DFT (r2SCAN) gives rhombohedral CaCuTi(PO<sub>4</sub>)<sub>3</sub> in R3c, No. 161 a hole mass (in the ab plane) of 1.7 m_e and a hole mass (along c) of 7.5 m_e.

r²SCAN+rVV10 predicts that tetragonal Cs<sub>2</sub>NpI<sub>5</sub>Br in I4mm, No. 107 has a hole mass (in the ab plane) of 4.5 m_e and a hole mass (along c) of 6.2 m_e.

DFT (r2SCAN) predicts that triclinic YO<sub>2</sub> in P-1, No. 2 has a hole mass (at 18° from [1−10]) of 2.0 m_e, a hole mass (at 11° from [111]) of 3.4 m_e and a hole mass (at 24° from a) of 5.4 m_e.

r²SCAN+rVV10 predicts that monoclinic C<sub>4</sub>H<sub>5</sub>CuN<sub>2</sub>S<sub>3</sub> in P2<sub>1</sub>/c, No. 14 has a hole mass (at 9° from a) of 0.70 m_e, a hole mass (along b) of 3.1 m_e and a hole mass (at 9° from the normal to the ab plane) of 5.4 m_e.

r²SCAN+rVV10 gives RbAsS₃ in P2₁ a hole mass (at 24° from [101]) of 1.0 m_e, a hole mass (along b) of 1.7 m_e and a hole mass (at 6° from [10−1]) of 4.9 m_e.

DFT (r2SCAN) predicts that Ag5VO4F2 in Amm2 has a hole mass (along c) of 1.6 m_e, a hole mass (along a) of 1.7 m_e and a hole mass (along b) of 33 m_e.

DFT (r2SCAN) gives rhombohedral Bi<sub>2</sub>ZnPdO<sub>6</sub> in R3, No. 146 a hole mass (in the ab plane) of 4.0 m_e and a hole mass (along c) of 1.3 m_e.

r²SCAN+rVV10 gives monoclinic K<sub>2</sub>MgPuSe<sub>4</sub> in P2/m, No. 10 a hole mass (at 8° from a) of 1.1 m_e, a hole mass (at 8° from the normal to the ab plane) of 8.5 m_e and a hole mass (along b) of 40 m_e.

r²SCAN+rVV10 gives monoclinic C<sub>4</sub>H<sub>8</sub>BNaO<sub>4</sub> in C2/c, No. 15 a hole mass (at 2° from the normal to the bc plane) of 1.9 m_e, a hole mass (at 2° from c) of 4.9 m_e and a hole mass (along b) of 21 m_e.

r²SCAN+rVV10 predicts that monoclinic C<sub>4</sub>H<sub>6</sub>CuO<sub>6</sub> in P2<sub>1</sub>/c, No. 14 has a hole mass (along b) of 8.5 m_e, a hole mass (at 4° from c) of 14 m_e and a hole mass (at 4° from the normal to the bc plane) of 45 m_e.

DFT (r2SCAN) gives BaPdF6 in R-3 a hole mass (in the ab plane) of 4.9 m_e and a hole mass (along c) of 5.1 m_e.

r²SCAN+rVV10 predicts that trigonal Pb<sub>2</sub>Bi<sub>2</sub>Te<sub>4</sub>S in P-3m1, No. 164 has a hole mass (in the ab plane) of 0.28 m_e and a hole mass (along c) of 1.5 m_e.

r²SCAN+rVV10 gives triclinic RbAg<sub>2</sub>ThCl<sub>8</sub> in P-1, No. 2 a hole mass (at 14° from a) of 0.35 m_e and a hole mass (at 5° from [111]) of 7.8 m_e.

r²SCAN+U gives trigonal CaMn(SO<sub>4</sub>)<sub>2</sub> in P-3m1, No. 164 a hole mass (in the ab plane) of 4.4 m_e and a hole mass (along c) of 27 m_e.

DFT (r2SCAN) gives Na2CeCdO4 in P2/m a hole mass (at 6° from [10−1]) of 1.6 m_e, a hole mass (along b) of 4.4 m_e and a hole mass (at 4° from [101]) of 5.7 m_e.

DFT (r2SCAN) predicts that tetragonal Ga<sub>2</sub>SbS<sub>4</sub> in P4/nnc, No. 126 has a hole mass (in the ab plane) of 1.9 m_e and a hole mass (along c) of 5.1 m_e.